First-principles data

crystal	symmetry	theory	atomic volume [Å3/atom]
tetragonal BaBiI	I4/mmm, tetragonal	r²SCAN+rVV10	38.5